Calculated properties

We ran HSE06 on r2SCAN geometries on an O atom (bonded to 1 In, 1 Ga and 2 Zn; 3.66 Å from the defect) at interstitial H (charge +1; as a hydroxyl; nearest metals Zn at 2.4 Å, Ga at 2.5 Å, In at 2.8 Å, In at 2.9 Å and Zn at 2.9 Å) in amorphous InGaZnO4 (remark: such values missed their lab check; a learned potential made the glass; includes a lasting rearrangement of the glass) and found that its ¹⁷O C_Q is -1.90 MHz.